## C₁₀H₁₂IN₃ [P-1]
r2SCAN+rVV10 results
formation energy per atom: 0.00 eV/atom

## Sr4GeP [P4/mmm]
r²SCAN results
plasma frequency: 2.30 eV
rms electron group velocity at EF: 4.50 ×10⁵ m/s
λ × ρ0: 46.8 ×10⁻¹⁶ Ω m²
smallest intraband plasma frequency: 2.22 eV
largest principal value of ωp: 2.46 eV
resistivity–mean free path product along the best axis: 42.9 ×10⁻¹⁶ Ω m²

## Ni₄YAs [Cmmm]
r²SCAN results
yttrium 4d density of states at the Fermi energy per eV per yttrium atom: 0.47
nickel 3d density of states at the Fermi energy per eV per nickel atom: 0.68
arsenic 4s density of states at the Fermi energy per eV per arsenic atom: 0.048
arsenic 4p density of states at the Fermi energy per eV per arsenic atom: 0.33

## MnLaGe₃ [I4mm]
r²SCAN results
DOS at the Fermi level: 0.46 per eV per atom

## Cd₃YbO₄ [Cmmm]
r²SCAN results
maximum ρλ over the transport axes: 48.6 ×10⁻¹⁶ Ω m²
degree of spin polarization of the current: 49 %

## KPH2Cl8 [P-1]
r2SCAN+rVV10 results
energy separation between the two highest valence bands: 0.11 eV

## InZn₄Pt₃Ca₂ [P-4m2]
r²SCAN results
DOS at EF with SOC: 0.33 per eV per atom

## SrLa4Te5 [I4/mmm]
r2SCAN+rVV10 results
maximum ρλ over the transport axes: 29.4 ×10⁻¹⁶ Ω m²